Calculated properties

1. SnSiO4 (No. 7), +1% biaxial strain in the (001) plane: LDA strain energy Es 0.325 meV atom⁻¹, mean in-plane normal stress in the tension-positive convention 0.623 GPa
2. Sn3Ge5S3Se5, two-dimensional (2D) nanosheet: PBEsol (remark: doubtful) E_vac − E_CBM 4.0 eV
3. Cu4ClI3 (No. 8), at 0.5 GPa: PBEsol lattice parameter along the a axis 15.09 angstrom, unit cell dimension b 4.097 angstrom, c 7.014 angstrom, ρ 5.779 g/cc, mean nearest-neighbour distance 2.436 angstrom, minimum first-shell distance around Cl 2.320 angstrom
4. fcc Fe (Fm-3m): PBE (remark: not the ground state) magnetization M 1.0 Bohr magnetons per atom [observed: Fe (fcc, Fm-3m): saturation moment per atom 2.5 μB (film, metastable fcc, epitaxial, high-spin, lattice constant 3.65 A)]
5. stannite-type Cu2FeSnSe4, +1.5% biaxial strain in the (001) plane: PBEsol lattice parameter along the a axis 5.750 angstrom, c 10.85 angstrom, ρ 5.717 g/cc, mean nearest-neighbour distance 2.408 angstrom, minimum first-shell distance around Se 2.366 angstrom, maximum first-shell bond length around selenium 2.653 angstrom [observed: unstrained Cu2FeSnSe4 (stannite, I-42m): a = 5.664, c = 11.33 Å (300 K); unstrained Cu2FeSnSe4 (tetragonal, I-42m): density 5.6 g/cm³]
6. wurtzite CdSe, +1% uniaxial strain along [0001]: PBEsol+D3(BJ) strain energy Es 0.482 meV atom⁻¹, uniaxial stress σ (positive in tension) 0.564 GPa
7. Sc2Hf3C4B (No. 160), on the lattice of Sc2Hf3C4N: PBEsol electronic DOS in a window of about ±0.2 eV centered on the Fermi energy 0.428 states/eV per atom
8. GeZrO3 (No. 87): r2SCAN+rVV10 formation energy per atom -2.6 eV atom⁻¹
9. ZnSiN2 (No. 166), -3% biaxial strain in the (0001) plane, other dimensions held: PBEsol computed minimum direct band gap 3.487 eV
10. Ni4Zn (No. 166), -1.6% uniaxial strain along [0001]: PBE lattice parameter along the a axis 2.549 angstrom, c 30.08 angstrom, ρ 8.838 g/cc, mean nearest-neighbour distance 2.475 angstrom, minimum first-shell distance around Zn 2.521 angstrom, maximum first-shell bond length around zinc 2.549 angstrom
11. ReFe2Si (No. 225): r2SCAN electronic DOS in a window of about ±0.2 eV centered on the Fermi energy 0.638 states/eV per atom, Fermi velocity averaged over the Fermi surface 3.156 10⁵ m/s, spin polarization near the Fermi level 64.69 %, largest single-site spin moment (m_max) 1.384 μB
12. Cs2ZrI6 (No. 225), +1.6% biaxial strain in the (001) plane, other dimensions held: GLLB-SC computed energy gap 3.1 eV
13. ZnS (No. 194): PBE+D3(BJ) (remark: doubtful: it includes the strain energy of another functional's geometry) ΔE (vs. R3m phase) 274.4 meV atom⁻¹
14. Ge3Si3N8 (No. 44), +3% biaxial strain in the (001) plane, other dimensions held: mBJ computed minimum direct band gap 3.278 eV
15. Ba3SrNb2O9 (No. 164), +1% uniaxial strain along [0001]: PET-MAD-S 1.6 (machine-learned potential) strain energy Es 0.307 meV atom⁻¹, uniaxial stress σ (positive in tension) 0.637 GPa
16. Ca3BAsO3 (No. 194): PBE lowest zone-center optical phonon frequency (negative if imaginary) 76.86 cm^-1